Calculated properties

We ran r2SCAN+rVV10 on the Al2SnCl8(100) surface [C2/c] and found that its surface energy is 0.07 J/m^2.
We ran r2SCAN meta-GGA on the Ag2MnSiSe4(110) surface [Pmn21] and found that its surface energy is 0.24 J/m^2.
When the ScRuGe(10-11) surface [P-62m] is calculated with r2SCAN meta-GGA, the surface energy is 1.97 J/m^2.
When the (10-11) surface of NaIn5S8 [R-3m] is calculated with r2SCAN+rVV10, the surface energy is 0.29 J/m^2.
When the Ti2BN(010) surface [Cmcm] is calculated with r2SCAN meta-GGA, the surface energy is 2.01 J/m^2.
When the Sc2InS(10-14) surface [R-3m] is calculated with r2SCAN meta-GGA, the surface energy is 0.83 J/m^2.
We ran r2SCAN meta-GGA on the LN-type ZnSnO3(01-15) surface (remark: may be polar) and found that its surface energy is 1.64 J/m^2.
When the Mn2Al(102) surface [I4/mmm] is calculated with r2SCAN meta-GGA, the surface energy is 1.64 J/m^2.
We ran r2SCAN meta-GGA on the CaGeSe2(110) surface [Pm] and found that its surface energy is 0.31 J/m^2.
We ran r2SCAN meta-GGA on the ordered Cd0.25Zn0.75Se(110) surface [P-43m] and found that its surface energy is 0.39 J/m^2.
We ran r2SCAN meta-GGA on the IrGa4Al(100) surface [I4/mcm] and found that its surface energy is 1.09 J/m^2.
We ran r2SCAN meta-GGA on the ScIn3S6(001) surface [I41/amd] and found that its surface energy is 0.22 J/m^2.
We ran r2SCAN meta-GGA on the PaSc2Fe(010) surface [Cmcm] (no spin) and found that its surface energy is 1.18 J/m^2.
When the KY(SeO3)2(100) surface [Pnma] is calculated with r2SCAN meta-GGA, the surface energy is 0.36 J/m^2.
When the Rh3Te2(021) surface [Cmcm] is calculated with r2SCAN meta-GGA, the surface energy is 0.89 J/m^2.
We ran r2SCAN meta-GGA on the (100) surface of CrPd2Cu [P4/mmm] and found that its surface energy is 1.71 J/m^2.
When the (10-14) surface of In2TeS [P3m1] is calculated with r2SCAN+rVV10 (remark: perhaps lowered by a distortion), the surface energy is 0.19 J/m^2.
We ran r2SCAN meta-GGA on the La4Ti3O12(0001) surface [R-3] and found that its surface energy is 0.92 J/m^2.
When the Ta2C(20-21) surface [P-31m] is calculated with r2SCAN meta-GGA, the surface energy is 3.32 J/m^2.
We ran r2SCAN meta-GGA on the KSr2BiO5(011) surface [Immm] and found that its surface energy is 0.66 J/m^2.
We ran r2SCAN+rVV10 on the PrRhIn4(001) surface [Pmma] and found that its surface energy is 1.02 J/m^2.
We ran r2SCAN meta-GGA on the (110) surface of SrAuIn3 [I4mm] and found that its surface energy is 0.68 J/m^2.
We ran r2SCAN+rVV10 on the Ag2HgSnTe2Se2(110) surface [C2] (remark: perhaps lowered by a distortion) and found that its surface energy is 0.32 J/m^2.
We ran r2SCAN+U on the (100) surface of NiV2O6 [C2/c] and found that its surface energy is 0.60 J/m^2.